{"compound": "the gas-phase dissociative electron attachment e⁻ + ZrMeCl2 → ZrCl2 + CH3⁻", "method": "B2GP-PLYP-D3(BJ)//ωB97X-D3(BJ)", "remark": "not checked against measurements", "thermochemical threshold energy at 0 K [eV]": 3.17}
{"compound": "gas-phase ion-pair formation e⁻ + Hf(OMe)4(NCMe) → Hf(OMe)3(NCMe)⁺ + OCH3⁻ + e⁻", "system": "NCMe: acetonitrile", "method": "PBE0-D3(BJ)//ωB97X-D3(BJ)", "remark": "not checked against measurements", "thermochemical threshold energy at 0 K [eV]": 7.27}
{"compound": "Br atom elimination from NiBr(NH2) upon gas-phase electron capture to leave the Ni(NH2)⁻ anion", "method": "CCSD(T)//ωB97X-D3(BJ)", "remark": "not checked against measurements; a ground state's spin is unsure; an electronic state is unsure", "thermochemical threshold energy at 0 K [eV]": 2.93}
{"compound": "e + CoH(CO) → CO + CoH+ + 2e (dissociative ionization, gas phase)", "method": "ωB97M-V//ωB97X-D3(BJ)", "remark": "not checked against measurements", "thermochemical threshold energy at 0 K [eV]": 9.30}
{"compound": "the gas-phase ion-pair formation e⁻ + Ni(CO)3(N2) → Ni(CO)2(N2)⁻ + CO⁺ + e⁻", "method": "r2SCAN-D4//ωB97X-D3(BJ)", "remark": "not checked against measurements; the double hybrid and the other functionals disagree", "thermochemical threshold energy at 0 K [eV]": 13.88}
{"compound": "ionizing collision of an electron with a free CH3CHFCH3 molecule producing CH3CHFCH2 + H⁺ + 2e", "system": "parent molecule: 2-fluoropropane", "method": "ωB97M-V//ωB97X-D3(BJ)", "thermochemical threshold energy at 0 K [eV]": 17.82}
{"compound": "the gas-phase ion-pair formation e⁻ + C2H3F → CHF=CH⁺ (rearranged) + H⁻ + e⁻", "system": "parent molecule: fluoroethylene", "method": "PBE0-D3(BJ)//ωB97X-D3(BJ)", "remark": "not checked against measurements", "thermochemical threshold energy at 0 K [eV]": 12.86}
{"compound": "the gas-phase ion-pair formation e⁻ + Ti(MeCp)F3 → Ti(MeCp)F2⁺ + F⁻ + e⁻", "method": "r2SCAN-D4//ωB97X-D3(BJ)", "remark": "not checked against measurements", "thermochemical threshold energy at 0 K [eV]": 9.71}
{"compound": "the gas-phase ion-pair formation e⁻ + NbOCl → NbCl⁺ + O⁻ + e⁻", "method": "ωB97M-V//ωB97X-D3(BJ)", "remark": "not checked against measurements", "thermochemical threshold energy at 0 K [eV]": 13.11}
{"compound": "the gas-phase dissociative ionization e⁻ + AlF3(NCMe) → AlF3⁺ + MeCN + 2 e⁻", "system": "NCMe: acetonitrile", "method": "B2GP-PLYP-D3(BJ)//ωB97X-D3(BJ)", "remark": "not checked against measurements", "thermochemical threshold energy at 0 K [eV]": 15.75}
{"compound": "gas-phase dissociative ionization e⁻ + Me2NNH2 → NMe2⁺ + NH2 + 2 e⁻", "system": "parent molecule: 1,1-dimethylhydrazine", "method": "ωB97M-V//ωB97X-D3(BJ)", "remark": "a ground state's spin is unsure; the ion is taken intact, though it has a lower isomer", "thermochemical threshold energy at 0 K [eV]": 11.41}
{"compound": "reaction SiF2Cl2(g) + e⁻ → SiFCl2(g) + F⁻(g)", "method": "ωB97M-V//ωB97X-D3(BJ)", "remark": "not checked against measurements", "thermochemical threshold energy at 0 K [eV]": 3.44}
{"compound": "gas-phase dissociative electron attachment e⁻ + AsCl2(NHtBu) → AsCl2 + NHtBu⁻", "method": "PBE0-D3(BJ)//ωB97X-D3(BJ)", "remark": "not checked against measurements", "thermochemical threshold energy at 0 K [eV]": 2.13}
{"compound": "reaction AlFCl2(g) + e⁻ → AlCl2(g) + F⁻(g)", "method": "B2GP-PLYP-D3(BJ)//ωB97X-D3(BJ)", "remark": "not checked against measurements", "thermochemical threshold energy at 0 K [eV]": 3.19}
{"compound": "reaction ScCl3(PH3)(g) + e⁻ → ScCl2(PH3)(g) + Cl⁻(g)", "method": "CCSD(T)//ωB97X-D3(BJ)", "remark": "not checked against measurements", "thermochemical threshold energy at 0 K [eV]": 1.98}
{"compound": "ionizing collision of an electron with a free HfFCl2 molecule producing HfCl2 + F⁺ + 2e", "method": "PBE0-D3(BJ)//ωB97X-D3(BJ)", "remark": "not checked against measurements", "thermochemical threshold energy at 0 K [eV]": 24.19}
{"compound": "the gas-phase dissociative electron attachment e⁻ + In(O2CH)3 → In(O2CH)2⁻ + O2CH", "method": "PBE0-D3(BJ)//ωB97X-D3(BJ)", "remark": "not checked against measurements", "thermochemical threshold energy at 0 K [eV]": 1.12}
{"compound": "gas-phase EI fragmentation YO(OH) + e⁻ → [Y(OH)]⁺ + O + 2e⁻", "method": "PBE0-D3(BJ)//ωB97X-D3(BJ)", "remark": "not checked against measurements", "thermochemical threshold energy at 0 K [eV]": 12.14}
{"compound": "F atom elimination from SiF(NCO) upon gas-phase electron capture to leave the Si(NCO)⁻ anion", "method": "PBE0-D3(BJ)//ωB97X-D3(BJ)", "remark": "not checked against measurements", "thermochemical threshold energy at 0 K [eV]": 4.76}
{"compound": "the gas-phase ion-pair formation e⁻ + AsH2(OiPr) → AsH(OiPr)⁺ + H⁻ + e⁻", "method": "CCSD(T)//ωB97X-D3(BJ)", "remark": "not checked against measurements", "thermochemical threshold energy at 0 K [eV]": 9.87}
{"compound": "gas-phase dissociative ionization e⁻ + BH3(thf) → BH3⁺ + THF + 2 e⁻", "system": "thf: tetrahydrofuran", "method": "r2SCAN-D4//ωB97X-D3(BJ)", "remark": "not checked against measurements", "thermochemical threshold energy at 0 K [eV]": 12.61}
{"compound": "the gas-phase dissociative electron attachment e⁻ + WOS → WO⁻ + S", "method": "CCSD(T)//ωB97X-D3(BJ)", "remark": "not checked against measurements; some of this molecule's thresholds have a large triples correction; a ground state's spin is unsure", "thermochemical threshold energy at 0 K [eV]": 3.76}
{"compound": "gas-phase dissociative ionization e⁻ + 4-MeOC6H4NH2 → C6H6N (SMILES Nc1cc[c]cc1) + OCH3⁺ (rearranged) + 2 e⁻", "system": "parent molecule: 4-methoxyaniline", "method": "PBE0-D3(BJ)//ωB97X-D3(BJ)", "thermochemical threshold energy at 0 K [eV]": 11.51}
{"compound": "gas-phase dipolar dissociation e⁻ + IrBr(CO)2 → IrBr(CO)⁻ + CO⁺ + e⁻", "method": "PBE0-D3(BJ)//ωB97X-D3(BJ)", "remark": "not checked against measurements", "thermochemical threshold energy at 0 K [eV]": 13.46}
{"compound": "gas-phase dissociative ionization e⁻ + AlMe2(SMe) → AlMe2⁺ + SMe + 2 e⁻", "method": "ωB97M-V//ωB97X-D3(BJ)", "remark": "not checked against measurements", "thermochemical threshold energy at 0 K [eV]": 10.00}
{"compound": "the gas-phase ion-pair formation e⁻ + SiEt(OMe) → Si(OMe)⁺ + C2H5⁻ + e⁻", "method": "PBE0-D3(BJ)//ωB97X-D3(BJ)", "remark": "not checked against measurements", "thermochemical threshold energy at 0 K [eV]": 9.58}
{"compound": "OH⁻ formation from gaseous Os(OH)3 by electron-induced ion-pair dissociation, leaving Os(OH)2⁺", "method": "ωB97M-V//ωB97X-D3(BJ)", "remark": "not checked against measurements; includes a large, rough spin-orbit shift; a ground state's spin is unsure", "thermochemical threshold energy at 0 K [eV]": 9.80}
{"compound": "reaction ZrCl4(g) + e⁻ → ZrCl3⁺(g) + Cl⁻(g) + e⁻", "method": "ωB97M-V//ωB97X-D3(BJ)", "remark": "not checked against measurements", "thermochemical threshold energy at 0 K [eV]": 9.16}
{"compound": "the gas-phase dissociative ionization e⁻ + Cu(acac)(SMe2) → Cu(acac) + Me2S⁺ + 2 e⁻", "system": "acac: acetylacetonato", "method": "r2SCAN-D4//ωB97X-D3(BJ)", "remark": "not checked against measurements", "thermochemical threshold energy at 0 K [eV]": 9.95}
{"compound": "gas-phase ion-pair formation e⁻ + HfCl(NMe2)3 → HfCl(NMe2)2⁺ + NMe2⁻ + e⁻", "method": "B2GP-PLYP-D3(BJ)//ωB97X-D3(BJ)", "remark": "not checked against measurements", "thermochemical threshold energy at 0 K [eV]": 9.75}
{"compound": "gas-phase dissociative ionization e⁻ + Se(iPr)2 → Se(iPr)⁺ + iPr + 2 e⁻", "method": "PBE0-D3(BJ)//ωB97X-D3(BJ)", "remark": "not checked against measurements", "thermochemical threshold energy at 0 K [eV]": 10.91}
{"compound": "ionizing collision of an electron with a free ZrCl3(OSiH3) molecule producing ZrCl2(OSiH3) + Cl⁺ + 2e", "method": "r2SCAN-D4//ωB97X-D3(BJ)", "remark": "not checked against measurements", "thermochemical threshold energy at 0 K [eV]": 18.05}